Computed values

Task: estimate the HSE06 with spin-orbit coupling where it matters, at 300 K result for langasite-type Ca3Al3NbSi2O14.
Answer: m*_DOS,e (HSE06) 7.26 m_0